Calculated properties

reactant complex of the gas-phase oxidative addition CuCp + SiH2Cl2 → CuH(SiHCl2)Cp, spin-zero state; ωB97X-D3(BJ); distance between the Si and H atoms whose bond is broken in the reaction: 1.47 Å; Mayer bond index of the Si-H bond that the reaction cleaves: 0.94; r_Cu–Si (bond formed during the reaction): 2.82 Å; Cu–Si Mayer BO (bond made in the reaction): 0.12; r_Cu–H (bond formed during the reaction): 3.00 Å; Cu–H Mayer BO (bond made in the reaction): 0.00